hydroxylated β-Ga2O3(010) surface with 5.8 terminal and 5.8 bridging OH groups per nm², surface Ga atom (bonded to 5 O, and to C of the adsorbate; 1.6 Å below the adsorbate-free surface's top heavy atom) beside the adsorbed product of the step O-GaMe2* → O-Ga(CH2)* + CH4 (earlier: GaMe3 binds at O-H and loses Me as CH4), coverage 0.73 × 10¹⁴ cm⁻² by r²SCAN on r²SCAN+rVV10 geometries (remark: the product may have lower forms) → atoms-in-molecules (AIM) charge on Ga in the ground state 1.83 e, Bader charge on Ga in the core-hole state, including the charge of the hole 2.16 e
zinc-blende GaAs in F-43m, interstitial Ir, charge -1, atom: Ga with 1 Ir at 2.38 Å and 4 As at 2.38 to 2.79 Å, 2.4 Å from the defect by DFT-r2SCAN → QTAIM atomic charge of Ga in the ground state 0.65 e, change in Ga Bader charge relative to the perfect crystal -0.02 e